Computed values

cubic Rb₃PBr₆ [Fm-3m, no. 225] was studied in B3LYP, where its calculated bandgap energy equals 3.74 eV.
rock-salt TaC [Fm-3m, no. 225] ([111] axis strained uniaxially by -0.75%) was studied in LAK, where its DOS at the Fermi level equals 0.300 states/eV per atom and its mean carrier speed at the Fermi energy equals 10.46 10⁵ m/s.
Within vdW-DF-cx, orthorhombic BiTaO₄ [Cmmm, no. 65] is found to have an enthalpy of formation of -2.21 eV/atom.
Within hybrid DFT (HSE06), tetragonal K₂HgTiTe₄ [I-42m, no. 121] (under biaxial strain of -3% in the (001) plane) is found to have a calculated minimum direct energy gap of 2.002 eV.